First-principles data

When NH2OH binding to [Cu(H2O)6]²⁺ in water (giving [Cu(NH2OH)(H2O)5]²⁺ + H2O) (ligand, in any protonation state: hydroxylamine) is calculated with PBE0-D3(BJ)/SMD//B3LYP-D4 with no outer waters (remark: the same calculation in ωB97M-V/SMD missed its lab check; the method's mean absolute error on like measurements is 8.8 log units), the log10 of the binding constant at 25 °C is 6.2. We ran ωB97M-V/SMD//B3LYP-D4 with no outer waters on the complexation equilibrium [Sn(H2O)5]²⁺ + C3H2O4²⁻ ⇌ [Sn(C3H2O4)(H2O)2] + 3 H2O in water (ligand, in any protonation state: malonate) (remark: this method missed its lab check; the method's mean absolute error on like measurements is 8.1 log units) and found that its log10 of the binding constant at 25 °C is 20.1 and its standard Gibbs energy of reaction at 25 °C is -114.8 kJ/mol. We ran ωB97M-V/SMD//B3LYP-D4 with no outer waters on the reaction [Fe(H2O)6]³⁺ + C2H2N3⁻ ⇌ [Fe(C2H3N3)(OH)(H2O)4]²⁺ + H2O in aqueous solution (ligand, in any protonation state: 1,2,3-triazole) (remark: this method missed its lab check; the method's mean absolute error on like measurements is 8.1 log units) and found that its log10 of the binding constant at 25 °C is 21.6 and its standard Gibbs energy of reaction at 25 °C is -123.2 kJ/mol. We ran ωB97M-V/SMD//B3LYP-D4 with 12 explicit outer waters on the complexation equilibrium [Mn(H2O)6]²⁺ + C4H4O6²⁻ ⇌ [Mn(C4H4O6)(H2O)3] + 3 H2O in water (ligand, in any protonation state: L-tartrate) (remark: this method missed its lab check; the method's mean absolute error on like measurements is 1.8 log units) and found that its log10 of the binding constant at 25 °C is 2.1 and its standard Gibbs energy of reaction at 25 °C is -12.0 kJ/mol. We ran PBE0-D3(BJ)/SMD//B3LYP-D4 with 12 explicit outer waters on the aqueous equilibrium [Hf(H2O)8]⁴⁺ + F⁻ ⇌ [HfF(H2O)7]³⁺ + H2O (remark: the same calculation in ωB97M-V/SMD missed its lab check; the method's mean absolute error on like measurements is 2.2 log units) and found that its log10 of the binding constant at 25 °C is 9.6. We ran DLPNO-CCSD(T)/CBS//B3LYP-D4 plus ωB97M-V/SMD solvation with no outer waters on the aqueous complexation reaction [Ga(H2O)6]3+ + NH2OH = [Ga(NH2OH)(H2O)5]3+ + H2O (ligand, in any protonation state: hydroxylamine) (remark: the same calculation in ωB97M-V/SMD missed its lab check; the method's mean absolute error on like measurements is 9.5 log units) and found that its log10 of the binding constant at 25 °C is 5.9. We ran PBE0-D3(BJ)/SMD//B3LYP-D4 with 12 explicit outer waters on the aqueous complexation of [Pb(H2O)6]²⁺ by C2H7NO yielding [Pb(C2H7NO)(H2O)3]²⁺ + 3 H2O (ligand, in any protonation state: ethanolamine) (remark: the same calculation in ωB97M-V/SMD missed its lab check; the method's mean absolute error on like measurements is 2.2 log units; a structure keeps a stray imaginary mode) and found that its log10 of the binding constant at 25 °C is 3.1. When the stepwise complex formation equilibrium [NbCl5(H2O)] + Cl⁻ ⇌ [NbCl6]⁻ + H2O in aqueous medium is calculated with PBE0-D3(BJ)/SMD//B3LYP-D4 with 12 explicit outer waters (remark: the same calculation in ωB97M-V/SMD missed its lab check; the method's mean absolute error on like measurements is 2.2 log units), the log10 of the binding constant at 25 °C is -6.6. We ran ωB97M-V/SMD//B3LYP-D4 with 12 explicit outer waters plus a DLPNO-CCSD(T) correction found without them on the reaction [Al(H2O)6]³⁺ + H2NSO3⁻ ⇌ [Al(H2NSO3)(H2O)5]²⁺ + H2O in aqueous solution (ligand, in any protonation state: sulfamate) (remark: the same calculation in ωB97M-V/SMD missed its lab check; the method's mean absolute error on like measurements is 2.3 log units) and found that its log10 of the binding constant at 25 °C is -1.6. We ran ωB97M-V/SMD//B3LYP-D4 with no outer waters on the aqueous equilibrium [Bi(NH3)3(H2O)3]³⁺ + NH3 + H2O ⇌ [Bi(NH3)4(H2O)4]³⁺ (remark: this method missed its lab check; the method's mean absolute error on like measurements is 8.1 log units) and found that its log10 of the binding constant at 25 °C is 2.2 and its standard Gibbs energy of reaction at 25 °C is -12.7 kJ/mol. We ran LC-ωPBE-D3(BJ)/SMD//B3LYP-D4 with no outer waters on coordination of the CH2N5⁻ anion to [Au(H2O)2]⁺ in water to yield neutral [Au(CH2N5)(H2O)] and release one H2O (ligand, in any protonation state: 5-aminotetrazolate) (remark: the same calculation in ωB97M-V/SMD missed its lab check; the method's mean absolute error on like measurements is 8.8 log units) and found that its log10 of the binding constant at 25 °C is 17.3. We ran ωB97M-V/SMD//B3LYP-D4 with no outer waters on the aqueous complexation of [Pd(H2O)4]²⁺ by C2H7NO yielding [Pd(C2H7NO)(H2O)2]²⁺ + 2 H2O (ligand, in any protonation state: ethanolamine) (remark: this method missed its lab check; the method's mean absolute error on like measurements is 8.1 log units) and found that its log10 of the binding constant at 25 °C is 17.1 and its standard Gibbs energy of reaction at 25 °C is -97.5 kJ/mol.